Simulation summary

V_O defect in the interface region of GeO2 on Ge(111) (at a depth of 2.3 Å in amorphous GeO2 from interface 1, 2-fold coordinated by Ge) was studied in HISS (remark: one site in one model; shallow levels aren't counted), where its single stable charge state over the full range of EF in the Ge gap equals 0.00 e.